Calculated properties

reaction Mo((CH3)3CN)2Cl2(g) + 1/2 CH3OH(g) → Mo(s) + 2 CH3C(CH3)NH(g) + C2H4(g) + 1/2 CO(g) + 2 HCl(g) by r2SCAN+rVV10//rev-vdW-DF2 (remark: this method missed its lab check, putting depositions too far uphill) → electronic reaction energy 4.34 eV, reaction free energy with each gas at 1 bar (200 °C) 0.97 eV, reaction free energy with each gas at 1 bar (300 °C) 0.35 eV, reaction free energy with each gas at 1 bar (400 °C) -0.26 eV
reaction RhH(PF3)4(g) + Al(N(CH3)2)3(g) → RhAl(s) + 4 PF3(g) + 3 CH3NCH2(g) + 2 H2(g) by RPBE//rev-vdW-DF2 (remark: this method missed its lab check, putting depositions too far uphill) → electronic reaction energy 2.92 eV, reaction free energy with each gas at 1 bar (200 °C) -2.91 eV, reaction free energy with each gas at 1 bar (300 °C) -3.96 eV, reaction free energy with each gas at 1 bar (400 °C) -5.00 eV
reaction Co(CO)3(NO)(g) + 2 SiH4(g) → CoSi2(s) + 3 CO(g) + 4 H2(g) + NO(g) by optB88-vdW//rev-vdW-DF2 (remark: this method missed its lab check, putting depositions too far uphill) → electronic reaction energy 2.29 eV, reaction free energy with each gas at 1 bar (200 °C) -0.93 eV, reaction free energy with each gas at 1 bar (300 °C) -1.53 eV, reaction free energy with each gas at 1 bar (400 °C) -2.13 eV
reaction Rh(acac)(cod)(g) + 25/2 H2(g) → Rh(s) + 2 CO(g) + 11 CH4(g), acac: acetylacetonate, cod: 1,5-cyclooctadiene by r2SCAN+rVV10//rev-vdW-DF2 (remark: this method missed its lab check, putting depositions too far uphill) → electronic reaction energy -9.01 eV, reaction free energy with each gas at 1 bar (200 °C) -8.49 eV, reaction free energy with each gas at 1 bar (300 °C) -8.69 eV, reaction free energy with each gas at 1 bar (400 °C) -8.84 eV